r²SCAN run on TiN (Fm-3m), ordered alloy with O on 1 of 8 N sites, neutral Ti8N7O cell of symmetry Fm-3m, in tension along [100], other stresses relaxed finished: smallest titanium–oxygen separation at maximum stress between atoms that were neighbours at zero strain = 2.13 Å, longest Ti-O distance at maximum stress among pairs that are neighbours in the undeformed lattice = 2.67 Å, smallest titanium–nitrogen separation at maximum stress between atoms that were neighbours at zero strain = 2.03 Å, longest Ti-N distance at maximum stress among pairs that are neighbours in the undeformed lattice = 2.39 Å